{"compound": "K₃Ca₂RhO₆", "space_group": "C2/m", "method": "r²SCAN", "mean Bader effective charge Q_B of K [e]": 0.81, "mean Bader effective charge Q_B of Ca [e]": 1.55, "mean Bader effective charge Q_B of Rh [e]": 1.75, "mean Bader effective charge Q_B of O [e]": -1.21}
{"compound": "ordered Sr₀.₂₅Ca₀.₇₅Pt₂", "space_group": "R3m", "method": "r²SCAN", "mean Bader effective charge Q_B of Sr [e]": 1.37, "mean Bader effective charge Q_B of Ca [e]": 1.42, "mean Bader effective charge Q_B of Pt [e]": -0.70}
{"compound": "La₂Ni₂Ga", "space_group": "C2/c", "method": "r²SCAN", "mean Bader effective charge Q_B of La [e]": 1.18, "mean Bader effective charge Q_B of Ni [e]": -0.84, "mean Bader effective charge Q_B of Ga [e]": -0.69}
{"compound": "Ba4PdO", "space_group": "C2/c", "method": "r²SCAN", "mean Bader effective charge Q_B of Ba [e]": 0.84, "mean Bader effective charge Q_B of Pd [e]": -1.84, "mean Bader effective charge Q_B of O [e]": -1.51}
{"compound": "Sr₂AlSiP", "space_group": "P2₁/m", "method": "r²SCAN+rVV10", "mean Bader effective charge Q_B of Sr [e]": 1.41, "mean Bader effective charge Q_B of Al [e]": 1.58, "mean Bader effective charge Q_B of Si [e]": -2.30, "mean Bader effective charge Q_B of P [e]": -2.10}
{"compound": "Y₂IrPtC", "space_group": "P4/mmm", "method": "r²SCAN", "mean Bader effective charge Q_B of Y [e]": 1.84, "mean Bader effective charge Q_B of Ir [e]": -0.60, "mean Bader effective charge Q_B of Pt [e]": -1.65, "mean Bader effective charge Q_B of C [e]": -1.44}
{"compound": "CuV₂S₄", "space_group": "F-43m", "method": "r²SCAN", "mean Bader effective charge Q_B of Cu [e]": 0.62, "mean Bader effective charge Q_B of V [e]": 1.57, "mean Bader effective charge Q_B of S [e]": -0.94}
{"compound": "Zr₂Ti₄C₃As₃", "space_group": "C2/c", "method": "r²SCAN", "mean Bader effective charge Q_B of Zr [e]": 1.78, "mean Bader effective charge Q_B of Ti [e]": 1.59, "mean Bader effective charge Q_B of C [e]": -2.06, "mean Bader effective charge Q_B of As [e]": -1.25}